According to GGA-PBE, MoNb₂TaC₃ (R3m) has a density of states within about 0.2 eV of the Fermi level of 0.223 states/eV per atom.

According to GGA-PBE, Pd₃IrTi₄ (P4/mmm) has a density of states within about 0.2 eV of the Fermi level of 1.305 states/eV per atom.